{"compound": "freestanding Hf0.5Zr0.5O2 membrane with (011) faces and 8 cation layers, derived from the polar oIII polymorph (Pca2_1)", "system": "spontaneous polarization along c, Hf and Zr on alternating atomic planes, 2 F⁻ per 37 Å² added at the positive surface with an equal number of O exchanged for F at the negative one", "method": "HSE06 on r2SCAN+rVV10 geometries", "remark": "not checked against measurements; it may have no barrier to the lower form; only metastable; the k-mesh can miss a band edge", "ionisation energy (polarization's positive face) [eV]": 6.77, "ionisation energy (polarization's negative face) [eV]": 6.50, "electron affinity (polarization's positive face) [eV]": 1.81, "electron affinity (polarization's negative face) [eV]": 1.55, "computed band gap (counting any surface states) [eV]": 5.0}
{"compound": "t-HfO2 (112) slab in vacuum (P42/nmc, 7 cation layers)", "system": "Miller indices referred to a 3.6 × 3.6 × 5.2 Å cell, clean surface", "method": "one-shot HSE06 on r2SCAN+rVV10 orbitals and geometries", "remark": "not checked against measurements; the k-mesh can miss a band edge", "ionisation energy (mean of both faces) [eV]": 7.42, "electron affinity (mean of both faces) [eV]": 1.83}